Computed values

atomic F adsorbed on Al-terminated θ-CuAl2(001) | rev-vdW-DF2 (remark: this method missed its lab check on binding energies) | harmonic free energy of adsorption at 10 Pa (200 °C): -4.65 eV | harmonic free energy of adsorption at 10 Pa (300 °C): -4.45 eV | harmonic free energy of adsorption at 10 Pa (400 °C): -4.24 eV
SiI3N(C(CH3)(NCH3))(CH3) adsorbed on Ni-terminated δ-Ni2Si(100) (axes b < a < c) | r2SCAN+rVV10//rev-vdW-DF2 (remark: the same calculation in rev-vdW-DF2 missed its lab check on binding energies; a lower, chelated state may have been missed; some starts fell apart, so it may be short-lived) | harmonic free energy of adsorption at 10 Pa (200 °C): -0.58 eV | harmonic free energy of adsorption at 10 Pa (300 °C): -0.24 eV | harmonic free energy of adsorption at 10 Pa (400 °C): 0.09 eV